DFT results

Al11Cu (100) in C2/m, 7.2 Å thick layer by N12 (remark: doubtful: it includes the strain energy of another functional's geometry) => surface energy 1.01 J/m²
AuRhFe2 (100) in I4/mmm, 3.8 Å thick layer by DFT (r2SCAN) (remark: doubtful: this method may have relaxed the cell to another structure than the given one) => surface energy 1.87 J/m²
MgZr2Mo in P4/mmm, (110) surface, 4.8 Å film by DFT-LDA (remark: doubtful: it includes the strain energy of another functional's geometry) => surface energy 1.71 J/m²
RhZrMg (100) in P4/nmm, 16.2 Å thick layer by r²SCAN+D3(BJ)-ATM => surface energy 2.10 J/m²
FeHfGe (001) in I4/mmm, 13.1 Å thick layer by optB86b-vdW (remark: doubtful: it includes the strain energy of another functional's geometry) => surface energy 1.87 J/m²
KNaPH in P3m1, (11-20) surface, 14.9 Å film by DFT (PBEsol) => surface energy 0.30 J/m²
CuY2Mg2 (100) in Ibam, 12.7 Å thick layer by r²SCAN+D3(BJ)+SOC (remark: doubtful: it includes the strain energy of another functional's geometry) => surface energy 1.36 J/m²
MnFe2Al3 in P4/mmm, (101) surface, 5.4 Å film by PET-OMat-S (machine-learned potential) => surface energy 2.05 J/m²
KCO2H (100) in Cmcm, 11.7 Å thick layer by DFT (r2SCAN) => surface energy 0.32 J/m²
CoSn4 in Ccce, (010) surface, 5.7 Å film by DFT (r2SCAN) (remark: doubtful: this method may have relaxed the cell to another structure than the given one) => surface energy 0.56 J/m²
PtBa (11-20) in P6_3/mmc, 7.5 Å thick layer by DFT (r2SCAN) => surface energy 0.76 J/m²
ordered La2AsTe0.5S0.5 (110) in Imma, 12.2 Å thick layer by DFT (r2SCAN) => surface energy 0.56 J/m²
SnFe2U2 (100) in P4/mbm, 10.8 Å thick layer by DFT-LDA (remark: doubtful: it includes the strain energy of another functional's geometry) => surface energy 1.88 J/m²
MgAlB4 in P6/mmm, (11-20) surface, 7.6 Å film by DFT (r2SCAN) => surface energy 2.65 J/m²
Pt2NiCu3 in C2/m, (100) surface, 15.6 Å film by DFT (r2SCAN) => surface energy 2.08 J/m²
Sr2SbBr (11-20) in R-3m, 4.7 Å thick layer by DFT (r2SCAN) => surface energy 0.52 J/m²